DFT results

1. borosilicate glass with 4 B per 15 Si and one extra Ni atom, mean over cells' lowest sites: r2SCAN+rVV10 on r2SCAN geometries (remark: not checked against measurements; the glass is a bond-switching model) transition level above valence band (+2/+1) 1.35 eV, transition level above valence band (+1/0) 3.83 eV, transition level above valence band (0/-1) 4.39 eV
2. BN (F-43m), germanium interstitial migration, path: the lowest for long-range travel, charge 0: PBEsol (remark: not checked against measurements) migration barrier 5.36 eV, migration volume (positive if pressure raises the barrier) -0.5 Å³, slope of the migration barrier with tensile biaxial strain in the (001) plane (minimum over orientations) -72 meV/%, slope of the migration barrier with tensile biaxial strain in the (001) plane (maximum over orientations) 73 meV/%, slope of the migration barrier with tensile strain under uniaxial stress along [110] (minimum over orientations) -125 meV/%, slope of the migration barrier with tensile strain under uniaxial stress along [110] (maximum over orientations) 115 meV/%